Simulation summary

Compound; Space group; Theory; Result
C9H20LiN3O2S; P-1; r2SCAN+rVV10; electron effective mass at 7° from the a axis 13 m0
K2Ag2PuTe4; C2/m; r2SCAN+rVV10; "electron effective mass at 4° from the a axis 2.2 m0; electron m* (∥ b) 6.3 m0; electron effective mass m_e* at 4° from the (001) normal 14 m0"
Cs2KScSb2; Ibam; r2SCAN+rVV10; "electron effective mass along [001] 2.6 m0; electron m* (∥ b) 4.5 m0; electron mass parallel to the a-axis 8.9 m0"
Sr5ZrTi4O15; R-3m; r2SCAN meta-GGA; "effective mass of conduction electrons within the a–b plane 0.78 m0; electron effective mass along [001] 0.81 m0"
BaEu6H2Si3B6O26; P6mm; r2SCAN meta-GGA; effective mass of conduction electrons within the a–b plane 22 m0
KGdPo2; R-3m; r2SCAN+rVV10; "effective mass of conduction electrons within the a–b plane 0.68 m0; electron effective mass along [001] 1.3 m0"
LaNiPuO6; P-31c; r2SCAN+U; effective mass of conduction electrons within the a–b plane 32 m0
BiMgO(AsO4); P-1; r2SCAN meta-GGA; "electron effective mass along an axis tilted 19 degrees from [10−1] 0.70 m0; electron effective mass along an axis tilted 6 degrees from [101] 0.96 m0; conduction-band effective mass 5° off the ac-plane normal 4.2 m0"